With HSE06 on r2SCAN geometries, we obtain for a Ga atom (bonded to 4 O at 1.83 to 1.86 Å) (the lower in coupling of 2 such) in amorphous Ga-Zn-O with Ga:Zn = 1:5 (defect-free, quenched sample 4) (remark: such values missed their lab check; a learned potential made the glass) a ⁷¹Ga quadrupolar coupling constant C_Q of -17.6 MHz.